Calculated properties

When Cs_i in amorphous Si3N4 (in charge state +1, E_F = (E_VBM + E_CBM)/2, averaged over the most favourable site per cell) is calculated with r2SCAN+rVV10 on r2SCAN geometries (remark: not checked against measurements; a learned potential made the glass; the guest binds to a flaw of the glass in some cells; the glass settled further in some cells), the solution energy with bulk cesium as the reference state is 0.77 eV and the E_sol (ref. free Cs atom) is 0.01 eV.

When one Ne atom in organosilicate glass (SiCOH) with 25% of its bridges as Si-CH2-Si (Si32C16O48H32 model) (energetically preferred site in one glass model, centered 2.53 Å from the nearest atom of the unperturbed network, closest approach Ne–H at 2.58 Å) is calculated with rev-vdW-DF2 on r2SCAN+rVV10 geometries (remark: not checked against measurements; the glass is a bond-switching model), the incorporation energy E_inc (free-gas reference, negative means bound) is -0.08 eV.

When one Cl2 molecule in Si30C10O55H30 supercell representing OSG (SiCOH) with 1 terminal methyl per 3 Si (energetically preferred site in one glass model, centered 2.61 Å from the nearest atom of the unperturbed network, closest approach Cl–H at 2.73 Å) is calculated with r2SCAN on r2SCAN+rVV10 geometries (remark: not checked against measurements; the glass is a bond-switching model), the incorporation energy E_inc (free-gas reference, negative means bound) is -0.17 eV.

When the bound P–vacancy pair, with the vacancy on the Ni site, in cubic nickel monoaluminide [Pm-3m, cubic] (P adjacent to 8 Al and 6 Ni, including the cost of creating the vacancy, PH3 as P source with H2 as by-product, elemental reservoir for the removed Ni) is calculated with RPBE on rescaled r2SCAN geometries (remark: not checked against measurements), the dissolution energy neglecting zero-point vibrations is 2.19 eV and the ZPE-corrected solution energy (ZPE from r2SCAN) is 2.00 eV.